bare monoclinic-phase ZrO<sub>2</sub> (-111) substrate, intact adsorbed benzotriazole, surface coverage 0.75 nm⁻² / r2SCAN on r2SCAN+rVV10 geometries / shift of the vacuum level by the adsorbate (relative to the adsorbate-free surface): -1.22 eV
α-cristobalite SiO<sub>2</sub>(101) surface with 4.9 single silanol groups per nm², adsorbed product of the step O-H* + O-ZrCl3* → (O)2ZrCl2* + HCl (earlier: ZrCl4 binds at O-H and loses Cl as HCl), surface coverage 0.61 nm⁻² / r2SCAN on r2SCAN+rVV10 geometries (remark: the product may have lower forms) / shift of the vacuum level by the adsorbate (relative to the adsorbate-free surface): 0.15 eV
Si(111) slab with every first-layer Si terminated by a single OH, reacted ZrCl4 (split into Cl3Zr (on O) and Cl (with no bond to the surface)), surface coverage 0.87 nm⁻² / r2SCAN on r2SCAN+rVV10 geometries (remark: an idealized termination; other products may be lower) / shift of the vacuum level by the adsorbate (relative to the adsorbate-free surface): 1.48 eV
(OH + H)/Ge(100)-(2×1) (one pair per dimer, all OH on one side of the row), reacted XeF2 (split into Xe (with no bond to the surface) and 2 × F (on Ge)), surface coverage 0.78 nm⁻² / r2SCAN on r2SCAN+rVV10 geometries (remark: other products may be lower) / shift of the vacuum level by the adsorbate (relative to the adsorbate-free surface): 0.26 eV
hydroxylated anatase TiO<sub>2</sub> (001) facet with 4.7 singly coordinated OH groups per nm², adsorbed product of the step O-H* + Ti(C5Me5)(OMe)3 → O-Ti(C5Me5)(OMe)2* + MeOH, surface coverage 0.78 nm⁻² / r2SCAN on r2SCAN+rVV10 geometries (remark: the real surface's full reconstruction is left out; the product may have lower forms) / shift of the vacuum level by the adsorbate (relative to the adsorbate-free surface): -1.04 eV
pristine β-Si<sub>3</sub>N<sub>4</sub>(0001), reacted octafluorocyclobutane (split into C4F5 (on N and Si) and 3 × F (on Si)), surface coverage 0.67 nm⁻² / r2SCAN on r2SCAN+rVV10 geometries (remark: the surface is metastable, as it has a lower form; other products may be lower) / shift of the vacuum level by the adsorbate (relative to the adsorbate-free surface): -0.12 eV
hydroxylated (-111) surface of monoclinic HfO<sub>2</sub> with 2.3 terminal and 2.3 bridging OH groups per nm², adsorbed product of the step O-H* + Ta(NtBu)(NEt2)3 → O-Ta(NtBu)(NEt2)2* + HNEt2, surface coverage 0.76 nm⁻² / r2SCAN on r2SCAN+rVV10 geometries (remark: the product may have lower forms) / shift of the vacuum level by the adsorbate (relative to the adsorbate-free surface): -0.82 eV